DFT results

Q: What does LAK on r2SCAN geometries give for an O atom (bonded to 2 In and 2 Zn; 3.39 Å from the defect) at an O vacancy (charge +2; the missing O was bonded to 2 In and 2 Zn; nearest metals In at 2.4 Å, In at 2.5 Å, Zn at 2.6 Å, Zn at 2.6 Å and Zn at 3.4 Å) in amorphous In-Zn oxide (In:Zn = 1:5) (remark: such values missed their lab check; a learned potential made the glass)?
A: The ¹⁷O quadrupole coupling constant (C_Q) is 3.94 MHz.

Q: What does r2SCAN give for an O atom (of a hydroxyl; neighbours In at 2.11 Å (which has 5 O), In at 2.17 Å (5 O); H at 0.974 Å; 0.97 Å from the defect) at interstitial H (charge -1; as a hydroxyl; nearest metals Ga at 2.5 Å, In at 2.7 Å, In at 2.8 Å, In at 3.2 Å and Ga at 3.2 Å) in amorphous oxide with a metal composition of In:Ga:Zn = 1:4:1 (remark: such values missed their lab check; a learned potential made the glass; metals trap two of the electrons, and in HSE06 such forms are almost never as stable as charge +1; the sign means little, as η is near 1)?
A: The ¹⁷O quadrupole coupling constant (C_Q) is 6.65 MHz and the EFG asymmetry parameter η is 0.99.

Task: estimate the LAK on r2SCAN geometries result for an O atom (bonded to 1 Ga and 3 Zn; 3.84 Å from the defect) at an O vacancy holding two H (charge +2; as one H on metal and a hydroxyl; the missing O was bonded to 4 Zn; nearest metals Zn at 1.9 Å, Zn at 2.0 Å, Zn at 2.4 Å, Zn at 2.7 Å and Zn at 3.5 Å) in amorphous Ga-Zn-O with Ga:Zn = 1:5 (remark: such values missed their lab check; a learned potential made the glass).
Answer: ¹⁷O quadrupole coupling constant (C_Q) 2.30 MHz

Task: estimate the HSE06 on r2SCAN geometries result for an O atom (bonded to 3 Ga at 1.82 to 1.91 Å) in amorphous oxide with a metal composition of In:Ga:Zn = 2:3:1 (melt-quench model no. 6, without defects) (remark: such values missed their lab check; a learned potential made the glass).
Answer: ¹⁷O quadrupole coupling constant (C_Q) 5.32 MHz

Q: What does r2SCAN give for an O atom (bonded to 2 In and 1 Ga; to 3 In and 1 Ga without the defect; 3.16 Å from the defect) at an O vacancy (charge +2; the missing O was bonded to 4 In; nearest metals In at 2.2 Å, In at 2.5 Å, In at 2.6 Å, In at 2.7 Å and In at 3.1 Å) in amorphous In-Ga-Zn oxide (In:Ga:Zn = 3:1:1) (remark: such values missed their lab check; a learned potential made the glass)?
A: The ¹⁷O quadrupole coupling constant (C_Q) is 4.89 MHz and the EFG asymmetry parameter η is 0.30.

Q: What does r2SCAN give for an O atom (bonded to 1 In and 2 Ga; 3.17 Å from the defect) at an O vacancy (charge 0; the missing O was bonded to 1 In and 2 Ga; nearest metals Ga at 1.6 Å, In at 1.7 Å, Ga at 1.9 Å, Ga at 3.0 Å and Ga at 3.4 Å) in amorphous In-Ga-O with In:Ga = 1:2 (remark: such values missed their lab check; a learned potential made the glass)?
A: The ¹⁷O quadrupole coupling constant (C_Q) is 6.21 MHz and the EFG asymmetry parameter η is 0.37.

Task: estimate the HSE06 on r2SCAN geometries result for an O atom (bonded to 4 Zn; 3.15 Å from the defect) at interstitial H (charge +1; as a hydroxyl; nearest metals Ga at 2.4 Å, Zn at 2.5 Å, Ga at 2.7 Å, Zn at 2.8 Å and In at 2.9 Å) in amorphous oxide with a metal composition of In:Ga:Zn = 1:1:2 (remark: such values missed their lab check; a learned potential made the glass).
Answer: ¹⁷O quadrupole coupling constant (C_Q) -2.11 MHz

Q: What does LAK on r2SCAN geometries give for an O atom (bonded to 3 In and 1 Ga; 2.94 Å from the defect) at interstitial H (charge +1; as a hydroxyl; nearest metals In at 2.6 Å, In at 2.6 Å, In at 2.8 Å, Ga at 2.8 Å and Ga at 3.0 Å) in amorphous In-Ga oxide (In:Ga = 2:1) (remark: such values missed their lab check; a learned potential made the glass)?
A: The ¹⁷O quadrupole coupling constant (C_Q) is -2.55 MHz.

Q: What does HSE06 on r2SCAN geometries give for an O atom (bonded to 2 Ga and 2 Zn; 3.87 Å from the defect) at interstitial H (charge +1; as a hydroxyl; nearest metals Zn at 2.4 Å, Ga at 2.4 Å, Zn at 2.4 Å, Ga at 2.6 Å and Zn at 3.0 Å) in amorphous Ga-Zn-O with Ga:Zn = 1:1 (remark: such values missed their lab check; a learned potential made the glass)?
A: The ¹⁷O quadrupole coupling constant (C_Q) is -2.48 MHz.

Task: estimate the r2SCAN result for an O atom (bonded to 1 Ga and 3 Zn; 2.85 Å from the defect) at an O vacancy with one H 3.4 Å away (charge -1; as H on metal; the missing O was bonded to 1 Ga and 2 Zn; the metals nearest to the vacant site are Zn at 1.6 Å, Zn at 1.7 Å, Zn at 2.1 Å, Zn at 2.2 Å and Zn at 3.3 Å) in amorphous In-Ga-Zn oxide (In:Ga:Zn = 1:1:4) (remark: such values missed their lab check; a learned potential made the glass; it may ionize in a larger cell; metals trap two of the electrons, and in HSE06 such forms are almost never as stable as charge +1; includes a lasting rearrangement of the glass).
Answer: ¹⁷O quadrupole coupling constant (C_Q) 2.39 MHz and EFG asymmetry parameter η 0.67

Q: What does r2SCAN give for an O atom (bonded to 2 Ga and 1 Zn; 3.21 Å from the defect) (the lower in coupling of 2 such) at an O vacancy holding one H (charge -1; as H on metal; the missing O was bonded to 3 Ga; nearest metals Ga at 1.6 Å, Ga at 1.7 Å, Ga at 2.1 Å, Ga at 3.2 Å and Ga at 3.6 Å) in amorphous Ga-Zn-O with Ga:Zn = 5:1 (remark: such values missed their lab check; a learned potential made the glass; metals trap two of the electrons)?
A: The ¹⁷O quadrupole coupling constant (C_Q) is 5.31 MHz and the EFG asymmetry parameter η is 0.54.

Q: What does HSE06 on r2SCAN geometries give for an O atom (bonded to 1 In and 2 Ga; 3.58 Å from the defect) at an O vacancy holding one H (charge +1; as H on metal; the missing O was bonded to 1 In, 1 Ga and 1 Zn; nearest metals Zn at 2.0 Å, Ga at 2.0 Å, In at 2.9 Å, Ga at 3.1 Å and Ga at 3.2 Å) in amorphous In-Ga-Zn oxide (In:Ga:Zn = 1:2:1) (remark: such values missed their lab check; a learned potential made the glass; the sign means little, as η is near 1)?
A: The ¹⁷O quadrupole coupling constant (C_Q) is -3.94 MHz.

Q: What does r2SCAN give for an O atom (bonded to 1 In, 1 Ga and 1 Zn; 2.54 Å from the defect) at an O vacancy holding one H (charge +1; as H on metal; the missing O was bonded to 2 In, 1 Ga and 1 Zn; nearest metals Ga at 1.9 Å, Zn at 2.1 Å, In at 2.3 Å, In at 2.7 Å and In at 3.2 Å) in amorphous oxide with a metal composition of In:Ga:Zn = 3:2:1 (remark: such values missed their lab check; a learned potential made the glass)?
A: The ¹⁷O quadrupole coupling constant (C_Q) is 2.52 MHz and the EFG asymmetry parameter η is 0.82.

Task: estimate the LAK on r2SCAN geometries result for an O atom (bonded to 3 Ga; 3.02 Å from the defect) at an O vacancy holding one H (charge -1; as H on metal; the missing O was bonded to 3 Ga; nearest metals Ga at 1.9 Å, Ga at 2.1 Å, Ga at 2.2 Å, Ga at 3.2 Å and Ga at 3.3 Å) in amorphous In-Ga-O with In:Ga = 1:5 (remark: such values missed their lab check; a learned potential made the glass; metals trap two of the electrons, and in HSE06 such forms are almost never as stable as charge +1).
Answer: ¹⁷O quadrupole coupling constant (C_Q) 4.60 MHz

Task: estimate the LAK on r2SCAN geometries result for an O atom (bonded to 1 In, 1 Ga and 1 Zn; 3.98 Å from the defect) at an O vacancy with one H 2.3 Å away (charge -1; as H on metal; the missing O was bonded to 1 Ga and 3 Zn; the metals nearest to the vacant site are Ga at 1.5 Å, Zn at 1.7 Å, Zn at 1.7 Å, Zn at 2.6 Å and In at 3.4 Å) in amorphous In-Ga-Zn oxide (In:Ga:Zn = 1:3:6) (remark: such values missed their lab check; a learned potential made the glass; metals trap two of the electrons, and in HSE06 such forms are almost never as stable as charge +1).
Answer: ¹⁷O quadrupole coupling constant (C_Q) 3.57 MHz

Q: What does r2SCAN give for an O atom (bonded to 2 Ga and 1 Zn; 3.46 Å from the defect) at an O vacancy with one H 3.8 Å away (charge -1; as H on metal; the missing O was bonded to 3 Ga; the metals nearest to the vacant site are Ga at 1.4 Å, In at 2.1 Å, Zn at 2.4 Å, Ga at 3.3 Å and Ga at 3.4 Å) in amorphous oxide with a metal composition of In:Ga:Zn = 1:3:2 (remark: such values missed their lab check; a learned potential made the glass; metals trap two of the electrons, and in HSE06 such forms are almost never as stable as charge +1)?
A: The ¹⁷O quadrupole coupling constant (C_Q) is 5.62 MHz and the EFG asymmetry parameter η is 0.74.

Task: estimate the r2SCAN result for an O atom (bonded to 2 In and 1 Ga; 3.13 Å from the defect) at an O vacancy (charge 0; the missing O was bonded to 2 In, 1 Ga and 1 Zn; nearest metals Zn at 1.7 Å, Ga at 1.7 Å, In at 2.4 Å, In at 2.4 Å and Ga at 3.3 Å) in amorphous oxide with a metal composition of In:Ga:Zn = 4:1:1 (remark: such values missed their lab check; a learned potential made the glass).
Answer: ¹⁷O quadrupole coupling constant (C_Q) 5.56 MHz and EFG asymmetry parameter η 0.28

Q: What does LAK on r2SCAN geometries give for an O atom (bonded to 1 In, 1 Ga and 2 Zn; 3.83 Å from the defect) at an O vacancy with one H 2.1 Å away (charge -1; as H on metal; the missing O was bonded to 2 In, 1 Ga and 1 Zn; the metals nearest to the vacant site are In at 1.3 Å, In at 2.1 Å, Ga at 2.3 Å, Zn at 2.7 Å and Ga at 3.4 Å) in amorphous InGaZnO4 (cooled at 3 K/ps) (remark: such values missed their lab check; a learned potential made the glass; metals trap two of the electrons, and in HSE06 such forms are almost never as stable as charge +1)?
A: The ¹⁷O quadrupole coupling constant (C_Q) is -2.42 MHz.

Q: What does HSE06 on r2SCAN geometries give for an O atom (bonded to 2 In, 1 Ga and 1 Zn; 2.75 Å from the defect) at an O vacancy holding one H (charge -1; as H on metal; the missing O was bonded to 2 In and 1 Ga; nearest metals In at 1.6 Å, In at 2.1 Å, Ga at 2.4 Å, Zn at 3.6 Å and In at 3.9 Å) in amorphous oxide with a metal composition of In:Ga:Zn = 10:1:1 (remark: such values missed their lab check; a learned potential made the glass; it may ionize in a larger cell; metals trap two of the electrons, and in HSE06 such forms are almost never as stable as charge +1)?
A: The ¹⁷O quadrupole coupling constant (C_Q) is 2.34 MHz.

Q: What does HSE06 on r2SCAN geometries give for an O atom (bonded to 1 In and 3 Zn at 1.94 to 2.24 Å) in amorphous In-Zn-O with In:Zn = 1:3 (melt-quench model no. 5, without defects) (remark: such values missed their lab check; a learned potential made the glass)?
A: The ¹⁷O quadrupole coupling constant (C_Q) is -2.71 MHz.

Q: What does HSE06 on r2SCAN geometries give for an O atom (bonded to 3 In and 1 Zn; 3.57 Å from the defect) (the lower in coupling of 2 such) at an O vacancy (charge +2; the missing O was bonded to 3 In; nearest metals In at 2.0 Å, In at 2.5 Å, In at 3.4 Å, In at 3.5 Å and In at 3.7 Å) in amorphous In-Zn-O with In:Zn = 2:1 (remark: such values missed their lab check; a learned potential made the glass)?
A: The ¹⁷O quadrupole coupling constant (C_Q) is 2.67 MHz.

Q: What does LAK on r2SCAN geometries give for an O atom (bonded to 1 In and 2 Ga; 3.26 Å from the defect) at an O vacancy (charge 0; the missing O was bonded to 3 In and 1 Ga; nearest metals In at 1.7 Å, In at 2.0 Å, In at 2.4 Å, Ga at 2.4 Å and Ga at 3.4 Å) in amorphous In-Ga-O with In:Ga = 1:1 (remark: such values missed their lab check; a learned potential made the glass)?
A: The ¹⁷O quadrupole coupling constant (C_Q) is 3.24 MHz.

Task: estimate the LAK on r2SCAN geometries result for an O atom (bonded to 3 Ga; 2.66 Å from the defect) at an O vacancy holding one H (charge +1; as H on metal; the missing O was bonded to 3 Ga; nearest metals Ga at 1.8 Å, Ga at 2.2 Å, Ga at 2.3 Å, Ga at 3.1 Å and Ga at 3.6 Å) in amorphous Ga2O3 (remark: such values missed their lab check; a learned potential made the glass).
Answer: ¹⁷O quadrupole coupling constant (C_Q) 5.68 MHz

Q: What does HSE06 on r2SCAN geometries give for an O atom (bonded to 1 Ga and 3 Zn; 2.83 Å from the defect) at an O vacancy holding two H (charge +2; as one H on metal and a hydroxyl; the missing O was bonded to 1 Ga and 3 Zn; nearest metals Ga at 1.7 Å, Zn at 2.1 Å, Zn at 2.3 Å, Zn at 2.9 Å and Ga at 3.4 Å) in amorphous Ga-Zn-O with Ga:Zn = 1:2 (remark: such values missed their lab check; a learned potential made the glass)?
A: The ¹⁷O quadrupole coupling constant (C_Q) is 2.71 MHz.

Q: What does r2SCAN give for an O atom (bonded to 3 In; 2.49 Å from the defect) at an O vacancy (charge +2; the missing O was bonded to 4 In; nearest metals In at 2.3 Å, In at 2.5 Å, In at 2.7 Å, In at 2.8 Å and Zn at 3.1 Å) in amorphous In-Zn-O with In:Zn = 1:1 (remark: such values missed their lab check; a learned potential made the glass; includes a lasting rearrangement of the glass)?
A: The ¹⁷O quadrupole coupling constant (C_Q) is 6.08 MHz and the EFG asymmetry parameter η is 0.44.

Q: What does HSE06 on r2SCAN geometries give for an O atom (bonded to 3 In and 1 Zn; 2.49 Å from the defect) at interstitial H (charge +1; as a hydroxyl; nearest metals Zn at 2.4 Å, In at 2.5 Å, Zn at 2.7 Å, In at 2.7 Å and Ga at 3.0 Å) in amorphous oxide with a metal composition of In:Ga:Zn = 2:1:3 (remark: such values missed their lab check; a learned potential made the glass; includes a lasting rearrangement of the glass)?
A: The ¹⁷O quadrupole coupling constant (C_Q) is 2.89 MHz.

Q: What does r2SCAN give for an O atom (bonded to 1 In, 1 Ga and 2 Zn; to 1 In and 3 Zn without the defect; 2.79 Å from the defect) at interstitial H (charge +1; as a hydroxyl; nearest metals Ga at 2.3 Å, In at 2.7 Å, In at 2.7 Å, In at 2.9 Å and In at 2.9 Å) in amorphous oxide with a metal composition of In:Ga:Zn = 3:1:2 (remark: such values missed their lab check; a learned potential made the glass; includes a lasting rearrangement of the glass; the sign means little, as η is near 1)?
A: The ¹⁷O quadrupole coupling constant (C_Q) is -3.09 MHz and the EFG asymmetry parameter η is 0.95.

Q: What does HSE06 on r2SCAN geometries give for an O atom (bonded to 2 In and 2 Zn; 3.33 Å from the defect) at interstitial H (charge -1; as H on metal; nearest metals Zn at 1.6 Å, Zn at 1.9 Å, In at 2.2 Å, Zn at 3.0 Å and In at 3.4 Å) in amorphous In-Zn-O with In:Zn = 1:2 (remark: such values missed their lab check; a learned potential made the glass; usually not the lowest form at this charge)?
A: The ¹⁷O quadrupole coupling constant (C_Q) is 2.61 MHz.

Q: What does r2SCAN give for an O atom (bonded to 2 In and 1 Ga at 1.91 to 2.10 Å) in amorphous In-Ga-O with In:Ga = 3:1 (melt-quench model no. 5, without defects) (remark: such values missed their lab check; a learned potential made the glass)?
A: The ¹⁷O quadrupole coupling constant (C_Q) is 4.55 MHz and the EFG asymmetry parameter η is 0.33.

Task: estimate the LAK on r2SCAN geometries result for an O atom (bonded to 2 Ga and 1 Zn; 3.24 Å from the defect) at an O vacancy with two H 3.4 and 5.8 Å away (charge +2; as one H on metal and a hydroxyl; the missing O was bonded to 2 Ga and 1 Zn; the metals nearest to the vacant site are Ga at 1.7 Å, Ga at 2.0 Å, Zn at 2.2 Å, Ga at 3.3 Å and Zn at 3.4 Å) in amorphous Ga-Zn oxide (Ga:Zn = 2:1) (remark: such values missed their lab check; a learned potential made the glass; includes a lasting rearrangement of the glass).
Answer: ¹⁷O quadrupole coupling constant (C_Q) 5.50 MHz

Task: estimate the HSE06 on r2SCAN geometries result for an O atom (bonded to 2 In and 1 Ga; 3.82 Å from the defect) at interstitial H (charge +1; as a hydroxyl; nearest metals Ga at 2.3 Å, In at 2.6 Å, In at 2.8 Å, Ga at 3.1 Å and In at 3.2 Å) in amorphous oxide with a metal composition of In:Ga:Zn = 2:1:1 (remark: such values missed their lab check; a learned potential made the glass; includes a lasting rearrangement of the glass).
Answer: ¹⁷O quadrupole coupling constant (C_Q) 5.36 MHz

Task: estimate the r2SCAN result for an O atom (bonded to 4 In; 3.86 Å from the defect) at interstitial H (charge +1; as a hydroxyl; nearest metals In at 2.4 Å, In at 2.4 Å, In at 2.5 Å, In at 2.7 Å and In at 3.5 Å) in In$_2$O$_3$ in the amorphous phase (remark: such values missed their lab check; a learned potential made the glass; the structure isn't a minimum in HSE06).
Answer: ¹⁷O quadrupole coupling constant (C_Q) 3.55 MHz and EFG asymmetry parameter η 0.20